{"compound": "tetragonal lead zinc fluoride (Pb2ZnF6)", "space_group": "I4/mmm, no. 139", "method": "PBE0", "formation energy from the elements [eV/atom]": -2.4}
{"compound": "tetragonal thallium gallium disulfide (TlGaS2)", "space_group": "I-4m2, no. 119", "method": "HSEsol", "formation energy from the elements [eV/atom]": -0.7}
{"compound": "hexagonal Lu-Au-In compound LuAuIn", "space_group": "P-62m, no. 189", "method": "DFT-r2SCAN", "formation energy from the elements [eV/atom]": -0.8}
{"compound": "rhombohedral potassium lutetium bromide (K3LuBr6)", "space_group": "R3, no. 146", "method": "r²SCAN+rVV10", "formation energy from the elements [eV/atom]": -2.0}
{"compound": "PbMgSiTe4", "space_group": "I-4", "method": "r²SCAN+rVV10", "formation energy from the elements [eV/atom]": -0.4}
{"compound": "triclinic AlSi2O5(OH)", "space_group": "P1, no. 1", "system": "no spin", "method": "r²SCAN+D4", "formation energy from the elements [eV/atom]": -2.7, "lab value": "AlSi2O5(OH) (pyrophyllite, P-1): formation enthalpy -2.9169 eV/atom (298.15 K)"}
{"compound": "rhombohedral Ba2La2MnW2O12", "space_group": "R-3m, no. 166", "method": "r²SCAN+U", "formation energy from the elements [eV/atom]": -3.0}
{"compound": "NaBaAu3Sb2", "space_group": "R-3m", "method": "r²SCAN+rVV10", "formation energy from the elements [eV/atom]": -0.6}
{"compound": "tetragonal K-Gd-Pd compound KGdPd6", "space_group": "P4/mmm, no. 123", "method": "DFT-r2SCAN", "formation energy from the elements [eV/atom]": -0.3}
{"compound": "orthorhombic copper vanadium fluoride (CuVF8)", "space_group": "P21212, no. 18", "method": "r²SCAN+U", "formation energy from the elements [eV/atom]": -2.3}
{"compound": "Mo5B3", "space_group": "I4/mcm", "system": "no spin", "method": "DFT-r2SCAN", "formation energy from the elements [eV/atom]": -0.4}
{"compound": "orthorhombic iron tetrachloride (FeCl4)", "space_group": "Cmmm, no. 65", "method": "r²SCAN+rVV10", "formation energy from the elements [eV/atom]": -0.8}
{"compound": "monoclinic silver lead oxide (Ag5Pb2O6)", "space_group": "C2, no. 5", "method": "DFT-r2SCAN", "formation energy from the elements [eV/atom]": -0.5}
{"compound": "tetragonal barium tetrafluorostannate (BaSnF4)", "space_group": "P4/nmm, no. 129", "method": "r²SCAN+rVV10", "formation energy from the elements [eV/atom]": -3.4}
{"compound": "Lu2Mo3O12", "space_group": "P-4", "method": "r²SCAN+D4", "formation energy from the elements [eV/atom]": -2.7}
{"compound": "tetragonal Sr-Rh-Pd-Zn compound Sr3Rh4Pd2Zn6", "space_group": "I4/mmm, no. 139", "method": "r²SCAN+rVV10", "formation energy from the elements [eV/atom]": -0.4}
{"compound": "monoclinic manganese vanadium oxide (MnVO4)", "space_group": "C2/c, no. 15", "method": "r²SCAN+U", "formation energy from the elements [eV/atom]": -2.2}
{"compound": "triclinic (C5H10PN)(CH2PN)", "space_group": "P1, no. 1", "method": "r²SCAN+D4", "formation energy from the elements [eV/atom]": 0.0}
{"compound": "monoclinic Th2(CN2)N2", "space_group": "C2/m, no. 12", "method": "r²SCAN+rVV10", "formation energy from the elements [eV/atom]": -1.4}
{"compound": "triclinic gadolinium osmium oxide (Gd2OsO7)", "space_group": "P-1, no. 2", "method": "DFT-r2SCAN", "formation energy from the elements [eV/atom]": -2.3}
{"compound": "tetragonal manganese gallium hydride (Mn3GaH)", "space_group": "P4mm, no. 99", "method": "DFT-PBE", "formation energy from the elements [eV/atom]": -0.1}
{"compound": "RhSbSe", "space_group": "P213", "method": "HSEsol", "formation energy from the elements [eV/atom]": -0.8}
{"compound": "CsTi2BrCl4", "space_group": "Cmmm", "method": "r²SCAN+U+rVV10", "formation energy from the elements [eV/atom]": -1.9}
{"compound": "tetragonal strontium iridium aluminum silicide (SrIrAl4Si2)", "space_group": "P4/mmm, no. 123", "method": "DFT-PBE", "formation energy from the elements [eV/atom]": -0.5}
{"compound": "CsTlCu2Se2", "space_group": "P4mm", "method": "DFT-r2SCAN", "formation energy from the elements [eV/atom]": -0.5}
{"compound": "Sr3CaMn2O8", "space_group": "P4mm", "method": "r²SCAN+U", "formation energy from the elements [eV/atom]": -2.7}
{"compound": "triclinic lanthanum gadolinium beryllium oxide (LaGd7Be4O16)", "space_group": "P1, no. 1", "method": "DFT-r2SCAN", "formation energy from the elements [eV/atom]": -3.5}
{"compound": "monoclinic potassium chromium oxide (KCr3O6)", "space_group": "P2/m, no. 10", "method": "r²SCAN+U", "formation energy from the elements [eV/atom]": -2.1}
{"compound": "monoclinic cesium copper oxide (Cs4CuO4)", "space_group": "C2/m, no. 12", "method": "r²SCAN+rVV10", "formation energy from the elements [eV/atom]": -1.2}
{"compound": "tetragonal Y2V2O3S2", "space_group": "I4/mmm, no. 139", "method": "r²SCANh", "formation energy from the elements [eV/atom]": -2.8}
{"compound": "trigonal thallium silver sulfide (TlAg3S2)", "space_group": "P-3m1, no. 164", "method": "HSEsol", "formation energy from the elements [eV/atom]": -0.1, "lab value": "TlAg3S2 (phase not stated): formation enthalpy -128.4 kJ/mol (298 K, EMF)"}
{"compound": "Cu2MgMn3O8", "space_group": "R-3m", "method": "r²SCAN+rVV10", "formation energy from the elements [eV/atom]": -1.9}